First-principles data

MoSi2 (moly disilicide) in I4/mmm, #139, W solute, rich limits from the elemental reference phases or the onset of spontaneous vacancy formation, neglecting secondary compound phases
functional: RPBE on r²SCAN geometries
remark: the same calculation in r2SCAN missed its lab check; may not be converged with the cell's size; this route is in doubt
equilibrium activation energy of diffusion by Mo vacancies, from its most stable site (Mo-rich): 9.79 eV
equilibrium activation energy of diffusion by Mo vacancies, from its most stable site (Si-rich): 8.41 eV